ThCoSi3 (I4mm, No. 107) | r²SCAN | density: 7.63 g/cm^3 | decomposition energy (negative if stable): -19 meV/atom | energy of cohesion: 5.57 eV per atom | density of states at the Fermi level: 0.31 per eV per atom
MoMn3B4 (Pm, No. 6) | r²SCAN | density: 6.97 g/cm^3 | decomposition energy (negative if stable): 24 meV/atom | energy of cohesion: 5.47 eV per atom | density of states at the Fermi level: 0.24 per eV per atom